Task: estimate the r²SCAN result for Ti5VZn4 (P4/mmm).
Answer: field gradient Vzz (V) 3.25 ×10²¹ V/m², field gradient's asymmetry (V) 0.00, quadrupole coupling size (V) 4.09 MHz and highest NQR line (V) 0.875 MHz

Q: What does r²SCAN give for orthorhombic Y2LaSi4 (Immm, No. 71)?
A: The field gradient Vzz (La) is -3.71 ×10²¹ V/m², the field gradient's asymmetry (La) is 0.81, the quadrupole coupling size (La) is 18.5 MHz, the highest NQR line (La) is 3.68 MHz, the field gradient Vzz (Y) is 0.71 ×10²¹ V/m² and the field gradient's asymmetry (Y) is 0.62.

Task: estimate the r²SCAN result for hexagonal In3CoLa3Ge2 (P-62m, No. 189).
Answer: field gradient Vzz (Ge) -12.4 ×10²¹ V/m², field gradient's asymmetry (Ge) 0.00, quadrupole coupling size (Ge) 58.6 MHz and highest NQR line (Ge) 9.77 MHz

Task: estimate the r²SCAN result for rhombohedral ZrScNS (R3m, No. 160).
Answer: field gradient Vzz (Sc) 0.65 ×10²¹ V/m², field gradient's asymmetry (Sc) 0.00, quadrupole coupling size (Sc) 3.45 MHz, highest NQR line (Sc) 0.739 MHz, field gradient Vzz (Zr) 1.10 ×10²¹ V/m² and field gradient's asymmetry (Zr) 0.00